Computed values

Crystal; Space group; Case; Functional; Remark; Result
amorphous ternary oxide containing indium and zinc in a mole ratio of 5 to 1; -; "O atom (neighbours In at 2.18 Å (which has 6 O), In at 2.19 Å (5 O), In at 2.21 Å (5 O), In at 2.36 Å (5 O); 3.35 Å from the defect) at an O vacancy holding one H (charge +1; as H on metal; the missing O was bonded to 1 In and 2 Zn; nearest metals Zn at 1.8 Å, Zn at 1.9 Å, In at 2.0 Å, In at 3.2 Å and In at 3.7 Å)"; HSE06 ΔSCF on r²SCAN geometries; "not checked against measurements; a learned potential made the glass; without the cell's charged background, about 0.2 eV higher per unit of positive charge"; O 1s BE shift vs. mean O BE of the defect-free film 0.33 eV
cubic Y2O3; Ia-3; Ca on Y's site next to F on O's site, charge -1, spin 1/2, on the Y site with 6 O at a mean 2.28 Å, about C1 symmetry; PBEsol on HSE06 geometries; -; "total spin population on the Ca atoms 0.00 electrons; total spin population on the F atoms 0.08 electrons; total spin population on the O atoms 0.36 electrons; total spin population on the Y atoms 0.56 electrons"
the reaction TiCpCl3(g) + 2 SiCl4(g) + 13 H2(g) → TiSi2(s) + 5 CH4(g) + 11 HCl(g); -; -; rev-vdW-DF2; this method missed its lab check, putting depositions too far uphill; "electronic energy change of the reaction, ΔE 3.09 eV; free energy of reaction, ΔG_r, at 200 °C and a partial pressure of 1 bar for each gas 3.42 eV; free energy of reaction, ΔG_r, at 300 °C and a partial pressure of 1 bar for each gas 3.25 eV; free energy of reaction, ΔG_r, at 400 °C and a partial pressure of 1 bar for each gas 3.11 eV"
zinc-blende GeSi; -; Ge-site Au, ordered model, charge +1, no free-carrier scattering, 1e20 defects/cm³; PBEsol (partly with r²SCAN force constants) + T-matrix and Boltzmann transport; "the same calculation in r2SCAN missed its lab check on dopants that give free carriers; rough, as its electronic state depends on the k-points; the real, disordered material conducts heat much less well; the force constants are rough"; "mean phonon-defect scattering rate τ⁻¹ at a frequency of 0.5 THz 0.96 ns⁻¹; mean phonon-defect scattering rate τ⁻¹ at a frequency of 1 THz 84 ns⁻¹; mean phonon-defect scattering rate τ⁻¹ at a frequency of 1.5 THz 140 ns⁻¹; mean phonon-defect scattering rate τ⁻¹ at a frequency of 2 THz 200 ns⁻¹; mean phonon-defect scattering rate τ⁻¹ at a frequency of 3 THz 110 ns⁻¹; mean phonon-defect scattering rate τ⁻¹ at a frequency of 4 THz 83 ns⁻¹"
α-quartz SiO2; -; Si-site Re, charge +1, spin 1, about C2 symmetry, nucleus: Si with 4 O at 1.60 to 1.66 Å, 3.21 Å from the atom with the most spin, mean of 2 alike; r²SCAN on HSE06 geometries; the isotropic part lacks core polarization; "²⁹Si isotropic hyperfine coupling constant -11.9 MHz; silicon-29 dipolar hyperfine coupling constant (A∥ − A_iso)/2 -1.26 MHz"
amorphous Y2Si2O7 with one added Ir atom; -; charge +2, Fermi level at mid-gap, mean over cells' lowest sites; r²SCAN+rVV10 on r²SCAN geometries; "not checked against measurements; a learned potential made the glass; the glass settled further in some cells"; "dissolution energy relative to bulk Ir 3.89 eV; solution energy referenced to the isolated Ir atom -3.69 eV"
O-Hf2 dangling bond near the amorphous-HfO2/monolayer-WS2 heterointerface; -; 1.5 Å into the amorphous HfO2 from interface 2, total charge 0, reaction: O-H → bare O + H on a nearby anion; RPBE + transition-state theory with a kT/h prefactor; "one path at one site in one model; not checked against measurements"; "order of magnitude, log10(k/s⁻¹), of the forward rate with zero-point vibrational energy correction at 125 °C 9.2; order of magnitude, log10(k/s⁻¹), of the forward rate with zero-point vibrational energy correction at 400 °C 10.9"
amorphous ternary oxide containing gallium and zinc in a mole ratio of 5 to 1; -; "Ga atom (bonded to 5 O; 3.49 Å from the defect) at an O vacancy holding two H (charge 0; as two H on metals; the missing O was bonded to 3 Ga; nearest metals Ga at 1.7 Å, Ga at 1.9 Å, Ga at 2.3 Å, Ga at 3.3 Å and Ga at 3.4 Å)"; HSE06 on r²SCAN geometries; "such values missed their lab check; a learned potential made the glass"; ⁷¹Ga quadrupolar coupling constant C_Q 10.3 MHz
ZnInGaO4; R3m; Sn on Ga's site, ordered model, charge +1, no free-carrier scattering, 1e20 defects/cm³; PBEsol (partly with r²SCAN force constants) + T-matrix and Boltzmann transport; "the same calculation in r2SCAN missed its lab check on dopants that give free carriers; the real, disordered material conducts heat much less well"; average phonon-defect scattering rate at 1.5 THz due to the mass difference only 0.34 ns⁻¹
SiO2/strained-Si0.75Ge0.25(001) (in-plane lattice constant of Si); -; "Si atom (bonded to 3 Si at 2.33 to 2.34 Å and 1 Ge at 2.37 Å; 2.6 Å from the defect's centre; 8.9 Å into the Si0.75Ge0.25 from the interface) at interstitial H (charge -1; 8.9 Å into the Si0.75Ge0.25 from the interface) in a stack"; HSE06 hybrid DFT; "one small model of the interface; the alloy is an ordered stand-in"; Si IAO charge (ground state) 0.01 e
amorphous HfO2 with 6.7 OH per nm²; -; "F atom (bonded to S; F-S 1.66 Å) of intact adsorbed SF4, coverage 0.84 per nm²"; HSE06 ΔSCF on r²SCAN+rVV10 geometries; "not checked against measurements; one small patch, and a learned potential made the glass"; F 1s core-level shift relative to F bonded to S in gas-phase SF4 (heavy-atom neighbor at 1.66 Å) -1.14 eV
the reaction Al(C2H5)2F* → Al(C2H5)2* + F* on RuAl(110); -; -; non-spin-polarized r²SCAN+rVV10//rev-vdW-DF2 in VASP; "the same calculation in rev-vdW-DF2 missed its lab check; these minima needn't be the lowest"; "forward barrier height from the neighboring reactant-side minimum to the saddle point 0.439 eV; reverse barrier from the local minimum just after the transition state 0.033 eV"